Calculated properties

According to r2SCAN on HSE06 geometries, Mo at an interstitial site in gallium nitride (GaN) (charge +1, spin 1/2, about C3v symmetry, nucleus: Ga with 4 N at 1.92 to 2.00 Å and 1 Mo at 2.69 Å, 2.69 Å from the atom with the most spin, mean of 3 alike) has an atomic spin population (Voronoi partitioning) of 0.004 electrons.

According to DFT (r2SCAN), H at an interstitial site adjacent to a Ge atom occupying a Si lattice site in β-silicon nitride (μ_tot(q = +1) = 0 μB, μ_tot(q = 0) = 1 μB) (remark: it has rearranged away from the named sites; one charge is never the lowest (negative U); one vibration describes it poorly; such barriers missed their lab check, and real ones can be far lower) has an Eb,p (classical, CC diagram, q = 0 before capture) of 0.01 eV.

According to r2SCAN+rVV10 with HSE06 band edges, Mn at an interstitial site in BiSbTe₃ [P2/m] (ordered phase of the alloy, optimal growth conditions for incorporation, Mn chemical potential -1.04 eV relative to its elemental reference) (remark: an unsure finite-size correction; a lower state may be missing; not checked against measurements) has a formation energy at the VBM for charge state +2 of 0.22 eV and a defect formation energy E^f for a mid-gap Fermi level of 0.82 eV.

At the rev-vdW-DF2 level, an ordered monolayer of the phosphonic acid C11H25O4P (R-PO(OH)2 → RPO3H* + ½ H2, R = 11-hydroxyundecyl) on pristine (111) facet of Au (packing density 3.92 molecules/nm², 2 per supercell) (remark: this kind of calculation missed its lab check; without the herringbone reconstruction) shows a monolayer height, measured from the uncoated surface's highest atom to the molecules' highest atom with H omitted of 13.6 Å.

According to rev-vdW-DF2//r2SCAN+rVV10, the etch step (*C)3Si• + Cl2(g) → (*C)3SiCl + Cl(g) (the dangling bond taking Cl from Cl2) on 4H-SiC(0001), with one H on each top Si atom (0.98 nm² cell) (remark: not checked against measurements; on the hexagonally stacked one of this polytype's two terraces) has a desorption energy E_des of the volatile product of 0.39 eV.

According to DFT-PBEsol, the band of the Si-O stretch of OH bonded to Si (mixed with the motion of the slab's own bonds; the higher in wavenumber of 2 such; 3 modes per cell) at the reacting site after the step O-MoCl4* + BEt3 → O-MoEtCl3* + BEt2Cl (earlier: MoCl5 binds at O-H and loses Cl as HCl) on OH-terminated α-cristobalite SiO₂(101) with 4.9 single Si-OH groups per nm² (simulation cell of 1.6 nm²) (remark: the product may have lower forms) has a mean length of the bonds involved in the stretch of 1.632 Å.

According to r2SCAN on HSE06 geometries, a Co atom occupying a Ti lattice site in antiferrodistortive strontium titanate (charge -1, spin 2, about C1 symmetry, nucleus: Ti with 6 O at 1.87 to 2.04 Å, 3.88 Å from the atom with the most spin) (remark: hardly checked against measurements for such a metal; the ground state is unsure; some of the distortion may be the host's own; in a test radical the isotropic part was over 25% off the all-electron value) has an isotropic HFCC of titanium-47 of -1.90 MHz and a ⁴⁷Ti anisotropic hyperfine coupling b (A∥ = a + 2b) of -0.31 MHz.

At the r2SCAN on HSE06 geometries level, an O atom occupying an As lattice site adjacent to a B atom occupying a Ga lattice site in gallium arsenide (GaAs) (charge 0, spin 1/2, about C3v symmetry, nucleus: O with 3 Ga at 1.99 Å, part of the defect, 3.58 Å from the atom with the most spin) (remark: this charge is never the stable one) shows a ¹⁷O quadrupole coupling constant of 7.41 MHz and an atomic spin population (Voronoi partitioning) of 0.029 electrons.

At the r2SCAN ΔSCF level, an O atom (neighbours Ga at 1.80 Å (which has 4 O), In at 2.08 Å (5 O), In at 2.12 Å (6 O); 4.0 Å from the defect) at an O vacancy holding two H (charge 0; as two H on metals; the missing O was bonded to 1 In and 2 Ga; nearest metals In at 1.9 Å, Ga at 2.0 Å, Ga at 2.5 Å, Ga at 3.2 Å and Ga at 3.6 Å) in amorphous oxide with a metal composition of In:Ga:Zn = 2:3:1 (remark: not checked against measurements; a learned potential made the glass; includes a lasting rearrangement of the glass) shows an O 1s binding energy relative to the average for oxygen in the defect-free film of -0.03 eV.

According to DFT (r2SCAN), an In atom (neighbours O at 2.03, 2.07, 2.08 and 2.11 Å; nearest metal Ga at 3.32 Å; 2.54 Å from the defect) at interstitial H (charge +1; as a hydroxyl; nearest metals In at 2.5 Å, In at 2.5 Å, In at 2.7 Å, Zn at 3.0 Å and In at 3.3 Å) in amorphous oxide with a metal composition of In:Ga:Zn = 2:1:2 (remark: such values missed their lab check, which had only other elements; a learned potential made the glass) has a ¹¹⁵In NQCC (C_Q) of 223 MHz and an asymmetry parameter of the nuclear quadrupole interaction of 0.37.

According to ωB97M-V/SMD//B3LYP-D4, the second transition state in the aqueous cleavage of the In-N bond of InCl2(H2O)-NHIn(OH)2(H2O) (a cluster model of InN) by H3PO4 (3 further explicit waters, etchant at 1 mol/L, a path on which the metal first binds the new group; at this point: In-O forms) has a bond order (Wiberg) of the In–N linkage to the departing fragment of 0.44, an IAO partial charge of the central In of 1.29 e, a charge of the departing N atom in the intrinsic atomic orbital basis of -0.99 e and an In-O WBO (bond being formed) of 0.08.

According to DFT (r2SCAN), an In atom (bonded to 6 O at 2.13 to 2.28 Å) in amorphous oxide with a metal composition of In:Ga:Zn = 3:2:1 (melt-quench model no. 3, without defects) (remark: such values missed their lab check, which had only other elements; a learned potential made the glass) has a ¹¹⁵In NQCC (C_Q) of -106 MHz and an asymmetry parameter of the nuclear quadrupole interaction of 0.81.

According to rev-vdW-DF2, gaseous In(C8H7F3NO2)3 (C8H7F3NO2 has SMILES Cc1nc(C=C([O-])C(F)(F)F)oc1C) (from the crystal with space group Pbca, 8 formula units per primitive cell, hypothetical packing copied from the Al analogue) has a permanent electric dipole moment (μ) of 8.69 D, a mean distance between bonded indium and oxygen atoms of 2.167 Å and a mean distance between bonded indium and nitrogen atoms of 2.245 Å.

At the rev-vdW-DF2//r2SCAN+rVV10 level, the reaction TiCl2* → TiCl* + Cl* (further dissociation; following TiCl4 → TiCl3* + Cl* and then TiCl3* → TiCl2* + Cl*; the grafted Ti is bonded to four Co of the surface) on clean cobalt (0001) surface (surface supercell of 0.84 nm²) (remark: not checked against measurements) shows an E_rxn of 0.55 eV.

According to r2SCAN+rVV10, the band of the O-H stretch of hydrogen-bonded OH bonded to two Al and Ru (the higher in wavenumber of 2 such; one mode per cell) at the reacting site after the step O-H* + RuCp2 → O-Ru(C5H5)* + CpH on hydroxylated alpha-Al₂O₃ (0001) carrying 15.3 × 10¹⁴ bridging OH/cm² (simulation cell of 1.4 nm²) (remark: the product may have lower forms) has a mean length of the bonds involved in the stretch of 0.968 Å, a Cartesian IFC between the bonded atoms in the bond direction of 45.3 eV/Å² and a H···O hydrogen-bond length of 1.95 Å.

According to LAK on r2SCAN geometries, an In atom (bonded to 4 O and 1 H; to 6 O without the defect; 1.86 Å from the defect) at an O vacancy holding one H (charge -1; as H on metal; the missing O was bonded to 3 In and 1 Zn; nearest metals Zn at 1.7 Å, In at 1.9 Å, In at 2.0 Å, In at 2.4 Å and Ga at 3.7 Å) in amorphous oxide with a metal composition of In:Ga:Zn = 2:1:1 (remark: such values missed their lab check, which had only other elements; a learned potential made the glass; it may ionize in a larger cell; metals trap two of the electrons, and in HSE06 such forms are almost never as stable as charge +1) has a ¹¹⁵In NQCC (C_Q) of 163 MHz.